Computed values

ordered Hf0.5Zr0.5O2 [Pc], S_O defect, polar orthorhombic phase, Hf and Zr in alternate (001) planes, charge -1, at a 3-fold site of O, C1 symmetry, atom: the defect's S, with 2 Zr, 2 Hf and 5 O as neighbours
functional: PBEsol at r2SCAN's lattice
single-atom (Einstein) wavenumber (stiffest axis, with all other atoms held): 475 cm-1

hafnon (hafnium orthosilicate), F_O-P_Si complex, charge -1, spin 1/2, about C1 symmetry, nucleus: O with 1 Si at 1.66 Å and 2 Hf at 2.07 to 2.28 Å, 2.87 Å from the atom with the most spin
functional: HSE06
remark: this charge is never the stable one
net p spin on the atom (in its PAW sphere): 0.008 electrons

amorphous ternary oxide containing indium and zinc in a mole ratio of 2 to 1, In atom (bonded to 5 O; 3.09 Å from the defect) at an O vacancy holding one H (charge +1; as H on metal; the missing O was bonded to 3 In; nearest metals In at 2.0 Å, In at 2.3 Å, In at 2.4 Å, In at 3.1 Å and In at 3.2 Å)
functional: r2SCAN
remark: not checked against measurements; a learned potential made the glass; the structure isn't a minimum in HSE06; without the cell's charged background, about 0.2 eV higher per unit of positive charge; with the core hole its sign may differ
initial-state In 1s binding-energy shift (relative to its element's mean in the defect-free film): 0.17 eV
initial-state In 1s binding-energy shift (relative to the same atom without the defect): 0.13 eV

Si-Si bond cleavage in SiF3-SiH(SiH3)2 (a cluster model of silicon) by OH⁻ in aqueous solution, 3 further explicit waters, etchant at 1 mol/L, an alternative to the lowest path found, associative path
functional: ωB97M-V/C-PCM//B3LYP-D4
remark: this method missed its lab check; rough, as a constrained structure stands in for a saddle
Gibbs energy barrier at 25 °C (largest rise from the reactants or any minimum reached first): 54.8 kJ/mol

HfC [Fm-3m], in tension along [110], other stresses relaxed
functional: r2SCAN
remark: past the first instability in r2SCAN
volume change (at 17.5% tensile strain): 11.5 %
volume change (at 20% tensile strain): 13.3 %
volume change (at 22.5% tensile strain): 15.0 %
volume change (at 25% tensile strain): 16.6 %
volume change (at 27.5% tensile strain): 18.2 %
volume change (at 30% tensile strain): 19.9 %

initially bare Pd(111), after adsorbing 15.3 Cl per nm², reaction HCl(g) → Cl(surface) + 1/2 H2(g), 0.79 nm² cell
functional: RPBE//r2SCAN+rVV10
remark: r2SCAN+rVV10 missed its lab check; a rebuilt layer, which a real surface needn't reach; its electronic state is in doubt; r2SCAN+rVV10's magnetism here may be an artefact
mean reaction energy (from zero up to this coverage): 0.25 eV

amorphous phase of Nb2O5, reaction Nb-O + NH3 → Nb-NH2 + H-O of one molecule with one Nb-O bond, at one 2.01 Å bond picked as typical, with the attacked Nb bonded to 5 O, and the leaving O to 3 Nb at angles of 105° and 124° to the bond
functional: rev-vdW-DF2 on r2SCAN+rVV10 geometries
remark: the same calculation in r2SCAN+rVV10 missed its lab check on reaction energies; a learned potential made the glass; other bonds change too; the search is unsure in glasses with a metal
reaction energy (from the free gas and the empty glass, negative if favourable): 0.45 eV

amorphous phase of MgSiO3, reaction Si-O + H2 → Si-H + H-O of one molecule with one Si-O bond, at one 1.73 Å bond picked as typical, with the attacked Si bonded to 4 O, and the leaving O to 2 Si and 1 Mg at angles of 94° and 158° to the bond, at the transition state
functional: r2SCAN+rVV10
remark: a learned potential made the glass; other bonds change too; a higher saddle may lie on the way
distance from the attacked Si to the leaving O: 3.06 Å
distance from the attacked Si to the molecule's attacking H: 1.69 Å
distance from the molecule's attacking H to the transferred H: 0.84 Å
distance from the leaving O to the transferred H: 1.46 Å